Calculated properties

crystal & symmetry & system & method & remark & E_vac − E_CBM [eV] & observed \\
\hline
Cu2HgSiS3Se & Cm & (0 1 0) face, 3.9 Å thick film & HSE & - & 4.13 & - \\
Cd2ZnSe3 & P3m1 & (11-20) surface, 8.4 Å film & HISS & - & 3.86 & - \\
Cu2TiTe3 & P2_1/m & 2D form, 1 layer thick & HSE06+D3(BJ) & doubtful & 4.26 & - \\
SnTeS4 & - & 2D form & r²SCAN+rVV10 & - & 5.14 & - \\
In2Ga2P3As & P3m1 & (11-20) face, 8.0 Å thick film & r²SCAN+D3(BJ) & - & 3.68 & - \\
Cu2HfS3 & P2_1/m & (1 0 0) face, 12.1 Å thick film & GGA-PBEsol & - & 4.50 & - \\
IrAsTe & - & (010) film, about 12 Å thick & GGA-PBEsol & - & 4.52 & - \\
Rb2AgRhCl6 & Fm-3m & (110) surface, 14.0 Å film & vdW-DF & - & 5.41 & - \\
InAl2NP2 & I-4m2 & (1 0 0) face, 5.6 Å thick film & HISS & - & 4.27 & - \\
CdCl2-type CdBr2 & R-3m & 2D form, 5 ML & PBEsol+D3 & - & 4.49 & - \\
Li2EuGeS4 & I-42m & (100) surface, 16.2 Å film & HISS & - & 4.12 & - \\
Hg2SeTe & Pmn2_1 & (1 1 0) face, 12.0 Å thick film & GGA-PBEsol & - & 4.54 & - \\
ZnO & I4/m & (1 1 0) face, 5.8 Å thick film & HSE & - & 3.46 & ZnO (wurtzite, P63mc): electron affinity 4.35 eV \\
Ga6Se5S & - & Te substitutional on Se (Te_{Se}) (site 4 of 5) in a sheet, 1 in every 15 substituted & PBEsol+D3(BJ) & doubtful & 3.72 & - \\
BaBePH & P3m1 & (11-20) face, 9.9 Å thick film & vdW-DF3-opt1 & - & 2.48 & - \\
RhSbS & P2_13 & (0 0 1) face, 12.0 Å thick film & HSE & - & 4.45 & - \\